DFT results

crystal & system & functional & H-I distance (forming bond) [Å] & H-I Mayer bond order (forming bond) \\
\hline
TS of the protolysis MoI$_4$(g) + HN(CH$_3$)$_2$(g) → Mo(N(CH$_3$)$_2$)I3(g) + HI(g) & via the spin-triplet route & ωB97X-D3(BJ) & 1.82 & 0.73 \\